We ran transition-state theory on rev-vdW-DF2//r²SCAN+rVV10 on the etch step ClF3(g) → ClF (near the surface, with no covalent bond to it) + F (held as an anion, near the surface but with no covalent bond to it) + F (on the site's own Si), with the surface's Si-Si parted (the first reaction of ClF3 near the Si-Si dimer bond of (*Si)2(*SiCl)SiCl) on chlorine-passivated Si(100)-2×1 surface with one chlorine atom on each dimer atom (in-plane cell area of 1.18 nm²) (remark: r2SCAN+rVV10 missed its lab check on barriers; a spin crossing wasn't calculated; another bond may react more easily; the path was followed in a higher electronic state) and found that its log₁₀ of the barrier-crossing rate (s⁻¹ per free site) from the gas phase at 25 °C and 1 Torr is 3.3, its log₁₀ of the barrier-crossing rate (s⁻¹ per free site) from the gas phase at 250 °C and 1 Torr is 2.6, its log₁₀ of the barrier-crossing rate (s⁻¹ per free site) from the gas phase at 600 °C and 1 Torr is 2.4, its log₁₀ of the surface reaction rate constant k (s⁻¹) from the adsorbed state at 25 °C is 10.4, its log₁₀ of the surface reaction rate constant k (s⁻¹) from the adsorbed state at 250 °C is 11.5 and its log₁₀ of the surface reaction rate constant k (s⁻¹) from the adsorbed state at 600 °C is 12.0.

We ran transition-state theory on RPBE//r²SCAN+rVV10 on the ligand transfer F* + TiCl4 → Cl* + TiFCl3, which hands Cl to a top Al atom (originally bonded to 5 F) on glassy AlF$_3$ (cell area 1.39 nm²) (remark: r2SCAN+rVV10 missed its lab check on barriers; a lower path may exist; one site of one small amorphous model; the barrier may be largely the molecule's release from another site) and found that its log10 r (r in s⁻¹ per free site) from the gas phase at 1 Torr, 150 °C is -7.2, its log10 r (r in s⁻¹ per free site) from the gas phase at 1 Torr, 250 °C is -5.7 and its log10 r (r in s⁻¹ per free site) from the gas phase at 1 Torr, 350 °C is -4.6.